Calculated properties

crystal; space group; system; theory; remark; result
Al7BN8; Cm; Fe on Al's site, an ordered alloy, on the 4b site with 4 N neighbours at a mean 1.90 Å, with the pure elements as reservoirs; rev-vdW-DF2 with HSE06 band edges; not checked against measurements; "formation energy with the Fermi level at midgap 3.85 eV; energetically most favorable charge state, Fermi level halfway between VBM and CBM 0.00 e"
ferroelectric lithium metatantalate; -; Nb substituting for Li (NbLi), chemical potentials referenced to the elemental phases; r²SCAN with HSE06 band edges; "an unsure finite-size correction; not checked against measurements"; "formation energy with the Fermi level at midgap -2.50 eV; energetically most favorable charge state, Fermi level halfway between VBM and CBM 4 e"
ordered ZnSe0.25S0.75; #215; interstitial Au (Au_i), ordered alloy, chemical potentials referenced to the elemental phases; r²SCAN with HSE06 band edges; "a lower state may be missing; not checked against measurements"; "formation energy with the Fermi level at midgap 2.40 eV; energetically most favorable charge state, Fermi level halfway between VBM and CBM 1 e"
tellurantimony (diantimony tritelluride); -; Li substituting for Sb (LiSb), chemical potentials referenced to the elemental phases; rev-vdW-DF2 with HSE06 band edges; "an unsure finite-size correction; not checked against measurements"; "formation energy with the Fermi level at midgap -1.51 eV; energetically most favorable charge state, Fermi level halfway between VBM and CBM -2 e"
cubic boron monophosphide; -; Sr substituting for B (SrB), chemical potentials referenced to the elemental phases; rev-vdW-DF2 with HSE06 band edges; "not converged with the cell's size; not checked against measurements"; "formation energy with the Fermi level at midgap 7.26 eV; energetically most favorable charge state, Fermi level halfway between VBM and CBM 0.00 e"
BiSbTe3; #10; interstitial Ta (Ta_i), ordered alloy, chemical potentials referenced to the elemental phases; rev-vdW-DF2 with HSE06 band edges; "an unsure finite-size correction; a lower state may be missing; not checked against measurements"; "formation energy with the Fermi level at midgap 1.71 eV; energetically most favorable charge state, Fermi level halfway between VBM and CBM 3 e"
B1 lead monoselenide; -; interstitial Pt (Pt_i), chemical potentials referenced to the elemental phases; hybrid DFT (HSE06); "a lower state may be missing; a hybrid suits this metal reservoir poorly; not checked against measurements"; "formation energy with the Fermi level at midgap 0.92 eV; energetically most favorable charge state, Fermi level halfway between VBM and CBM 0.00 e; formation energy at the VBM for charge state 0 0.92 eV"
wurtzite beryllium monoxide; #186; interstitial K (K_i), chemical potentials referenced to the elemental phases; r²SCAN with HSE06 band edges; "a lower state may be missing; not checked against measurements"; "formation energy with the Fermi level at midgap 10.76 eV; energetically most favorable charge state, Fermi level halfway between VBM and CBM 1 e"
Ga3AlP4; P-43m; Fe on Ga's site, an ordered alloy, with the pure elements as reservoirs; r²SCAN with HSE06 band edges; not checked against measurements; "formation energy with the Fermi level at midgap 1.55 eV; energetically most favorable charge state, Fermi level halfway between VBM and CBM -1 e"
ordered In0.5Al0.5P; #115; Ce substituting for In (CeIn), chemical potentials referenced to the elemental phases; rev-vdW-DF2 with HSE06 band edges; not checked against measurements; "formation energy with the Fermi level at midgap -0.04 eV; energetically most favorable charge state, Fermi level halfway between VBM and CBM 0.00 e"
ordered AlSb0.5As0.5; #115; B substituting for Al (BAl), ordered alloy, chemical potentials referenced to the elemental phases; rev-vdW-DF2 with HSE06 band edges; not checked against measurements; "formation energy with the Fermi level at midgap 1.83 eV; energetically most favorable charge state, Fermi level halfway between VBM and CBM 0.00 e"
MgZnSe2; P-4m2; interstitial P, an ordered alloy, with the pure elements as reservoirs; hybrid DFT (HSE06); "a lower state may be missing; not checked against measurements"; "formation energy with the Fermi level at midgap 2.95 eV; energetically most favorable charge state, Fermi level halfway between VBM and CBM 1 e; formation energy at the VBM for charge state +1 1.48 eV; formation energy at the VBM for charge state 0 3.02 eV; formation energy at the VBM for charge state -1 4.71 eV"
zinc-blende ZnS; #216; interstitial As (As_i), chemical potentials referenced to the elemental phases; hybrid DFT (HSE06); "a lower state may be missing; not checked against measurements"; "formation energy with the Fermi level at midgap 4.37 eV; energetically most favorable charge state, Fermi level halfway between VBM and CBM 1 e; formation energy at the VBM for charge state +1 2.68 eV; formation energy at the VBM for charge state 0 4.51 eV; formation energy at the VBM for charge state -1 6.64 eV"
cubic SrTiO3; Pm-3m; Ir on Ti's site, with the pure elements as reservoirs; r²SCAN with HSE06 band edges; not checked against measurements; "formation energy with the Fermi level at midgap 7.86 eV; energetically most favorable charge state, Fermi level halfway between VBM and CBM 1 e"
luzonite-type Ga0.75Al0.25As; -; Au substituting for Ga (AuGa), ordered alloy, chemical potentials referenced to the elemental phases; rev-vdW-DF2 with HSE06 band edges; not checked against measurements; "formation energy with the Fermi level at midgap 2.07 eV; energetically most favorable charge state, Fermi level halfway between VBM and CBM -1 e"
alpha-calcium difluoride; -; Sr substituting for Ca (SrCa), chemical potentials referenced to the elemental phases; r²SCAN with HSE06 band edges; not checked against measurements; "formation energy with the Fermi level at midgap 0.21 eV; energetically most favorable charge state, Fermi level halfway between VBM and CBM 0.00 e"
ordered Mg0.75Cd0.25Te; #215; Rh substituting for Cd (RhCd), ordered alloy, chemical potentials referenced to the elemental phases; hybrid DFT (HSE06); "a hybrid suits this metal reservoir poorly; not checked against measurements"; "formation energy with the Fermi level at midgap 1.73 eV; energetically most favorable charge state, Fermi level halfway between VBM and CBM 0.00 e; formation energy at the VBM for charge state +1 1.42 eV; formation energy at the VBM for charge state 0 1.73 eV; formation energy at the VBM for charge state -1 3.48 eV"
α-diarsenic tritelluride; #12; interstitial Si (Si_i), chemical potentials referenced to the elemental phases; hybrid DFT (HSE06); "a lower state may be missing; the guest may have taken a host atom's site; not checked against measurements"; "formation energy with the Fermi level at midgap 0.53 eV; formation energy at the VBM for charge state +2 -0.21 eV"
Ge4SeS3; P-1; N on S's site, an ordered alloy, on the 2i site with 3 Ge neighbours at a mean 2.44 Å, with the pure elements as reservoirs; hybrid DFT (HSE06); "a lower state may be missing; not checked against measurements"; "formation energy with the Fermi level at midgap 1.62 eV; energetically most favorable charge state, Fermi level halfway between VBM and CBM -1 e; formation energy at the VBM for charge state 0 2.28 eV; formation energy at the VBM for charge state -1 2.44 eV"
wurtzite cadmium monosulfide; #186; interstitial Li (Li_i), chemical potentials referenced to the elemental phases; hybrid DFT (HSE06); "a lower state may be missing; not checked against measurements"; "formation energy with the Fermi level at midgap -1.45 eV; energetically most favorable charge state, Fermi level halfway between VBM and CBM 1 e; formation energy at the VBM for charge state +1 -2.56 eV"
2H-molybdenum(IV) telluride; #194; La substituting for Mo (LaMo), chemical potentials referenced to the elemental phases; rev-vdW-DF2 with HSE06 band edges; not checked against measurements; "formation energy with the Fermi level at midgap -0.15 eV; energetically most favorable charge state, Fermi level halfway between VBM and CBM -1 e"
YAl3N4; #8; interstitial K (K_i), ordered alloy, chemical potentials referenced to the elemental phases; r²SCAN with HSE06 band edges; "a lower state may be missing; not converged with the cell's size; not checked against measurements"; "formation energy with the Fermi level at midgap 2.98 eV; energetically most favorable charge state, Fermi level halfway between VBM and CBM 1 e"
ordered Hf0.5Zr0.5O2; #4; Rh substituting for Zr (RhZr), ordered alloy, chemical potentials referenced to the elemental phases; r²SCAN with HSE06 band edges; not checked against measurements; "formation energy with the Fermi level at midgap 9.24 eV; energetically most favorable charge state, Fermi level halfway between VBM and CBM -1 e"
wurtzite indium nitride; -; erbium substitutional on indium, μ_i = μ_i(pure element) for every species; hybrid DFT (HSE06); "an unsure finite-size correction; the guest's 4f shell is frozen; not checked against measurements"; "formation energy with the Fermi level at midgap -3.23 eV; energetically most favorable charge state, Fermi level halfway between VBM and CBM 0.00 e; formation energy at the VBM for charge state 0 -3.23 eV"
galena (PbS); Fm-3m; Cu on Pb's site, with the pure elements as reservoirs; rev-vdW-DF2 with HSE06 band edges; not checked against measurements; "formation energy with the Fermi level at midgap 1.14 eV; energetically most favorable charge state, Fermi level halfway between VBM and CBM -1 e"
Si2CN4; Aea2; Na on Si's site, with the pure elements as reservoirs; rev-vdW-DF2 with HSE06 band edges; "not converged with the cell's size; an unsure finite-size correction; not checked against measurements"; "formation energy with the Fermi level at midgap 5.43 eV; energetically most favorable charge state, Fermi level halfway between VBM and CBM -3 e"
HfSiO4; I41/amd; Mg on Si's site, with the pure elements as reservoirs; rev-vdW-DF2 with HSE06 band edges; "not converged with the cell's size; not checked against measurements"; "formation energy with the Fermi level at midgap 3.23 eV; energetically most favorable charge state, Fermi level halfway between VBM and CBM -2 e"
rhombohedral lanthanum aluminium oxide; #167; Pb substituting for Al (PbAl), chemical potentials referenced to the elemental phases; hybrid DFT (HSE06); not checked against measurements; "formation energy with the Fermi level at midgap 8.92 eV; energetically most favorable charge state, Fermi level halfway between VBM and CBM 1 e; formation energy at the VBM for charge state +1 6.18 eV; formation energy at the VBM for charge state -1 14.02 eV"
Pb2ZrTiO6; R3m; Ni on Ti's site, with the pure elements as reservoirs; r²SCAN with HSE06 band edges; not checked against measurements; "formation energy with the Fermi level at midgap 6.64 eV; energetically most favorable charge state, Fermi level halfway between VBM and CBM -2 e"
rhombohedral barium metatitanate; #160; Sn substituting for Ba (SnBa), chemical potentials referenced to the elemental phases; rev-vdW-DF2 with HSE06 band edges; not checked against measurements; "formation energy with the Fermi level at midgap 4.59 eV; energetically most favorable charge state, Fermi level halfway between VBM and CBM 0.00 e"
ordered Mg0.5Zn0.5O; #26; In substituting for Mg (InMg), ordered alloy, chemical potentials referenced to the elemental phases; r²SCAN with HSE06 band edges; not checked against measurements; "formation energy with the Fermi level at midgap 2.04 eV; energetically most favorable charge state, Fermi level halfway between VBM and CBM 1 e"
ordered Ga0.25Al0.75P; #215; interstitial Zn (Zn_i), ordered alloy, chemical potentials referenced to the elemental phases; r²SCAN with HSE06 band edges; "a lower state may be missing; not checked against measurements"; "formation energy with the Fermi level at midgap 2.05 eV; energetically most favorable charge state, Fermi level halfway between VBM and CBM 2 e"